Calculated properties

crystal; system; method; remark; classical capture barrier from the configuration-coordinate curves (electron capture at charge +4) [eV]; Marcus capture barrier (electron capture at charge +4) [eV]
bixbyite indium sesquioxide; N_i, M_tot = 1 μ_B at q = +4, M_tot = 0 μ_B at q = +3, metastable state at q = +3; DD-r²SCAN; "the same atoms are lower as another defect; the carrier changes its orbital on the way; such barriers missed their lab check, and real ones can be far lower"; 0.11; 0.12